When Sn4In4Ni (Cmmm) is calculated with r2SCAN+rVV10, the D_calc is 7.45 g/cm^3, the energy relative to competing phases is 99 meV atom⁻¹, the E_coh per atom is 3.24 eV/atom and the D(EF) is 0.48 per eV per atom.

When Ga(IO3)3 (P63) is calculated with r2SCAN, for one domain at 0 K, the magnitude of the longitudinal piezoelectric coefficient d33 along c is 38.0 pC/N.